{"compound": "reaction chd* → cyclo[CH2CHCHCHCHCH]* + H* on Ru(0001) precovered with 3.1 Me-amd per nm²", "system": "1.59 nm² cell, Me-amd: N,N'-dimethylacetamidinate, chd: 1,3-cyclohexadiene", "method": "RPBE//rev-vdW-DF2", "remark": "any barrier to entering the layer is left out", "energy of the transition state relative to the gas-phase reactant [eV]": 3.51}
{"compound": "the reaction HCl* → Cl* + H* on Rh(211) precovered with 5.6 Cl per nm²", "system": "1.07 nm² cell", "method": "r2SCAN+rVV10//rev-vdW-DF2", "remark": "the same calculation in rev-vdW-DF2 missed its lab check on clean surfaces' barriers; any barrier to entering the layer is left out; the slab's lower magnetic state isn't used", "energy of the transition state relative to the gas-phase reactant [eV]": -0.56}
{"compound": "reaction Mo(PhMe)2* → Mo(cyclo[C(CH2)CHCHCHCHCH])(PhMe)* + H* on Mo(110) precovered with 9.1 NH per nm²", "system": "1.75 nm² surface supercell", "method": "RPBE//rev-vdW-DF2", "remark": "the layer has a lower arrangement that the search missed; the barrier may be too high, as the path starts above the reactants' lowest state; the layer rearranges into a higher form than its reference, and a lower one may exist; any barrier to entering the layer is left out", "energy of the transition state relative to the gas-phase reactant [eV]": 2.70}
{"compound": "Cl loss from SiH3Cl* to form SiH3* and Cl* on the Si-terminated (111) facet of C54-type TiSi2 already bearing 5.9 I adatoms per nm²", "system": "1.36 nm² surface supercell", "method": "RPBE//rev-vdW-DF2", "remark": "the layer has a lower arrangement that the search missed; the surface itself rearranges; the path may rise further; only an estimate, as no saddle converged", "energy of the transition state relative to the gas-phase reactant [eV]": 1.47}
{"compound": "dissociation of adsorbed (CH3)3CNH2 into adsorbed CH3C(CH2)(CH3)NH2 and H on Cl-precovered Ir(111) (6.8 Cl atoms per nm²)", "system": "1.03 nm² surface supercell", "method": "optB88-vdW//rev-vdW-DF2", "remark": "the same calculation in rev-vdW-DF2 missed its lab check on clean surfaces' barriers; any barrier to entering the layer is left out", "energy of the transition state relative to the gas-phase reactant [eV]": -0.85}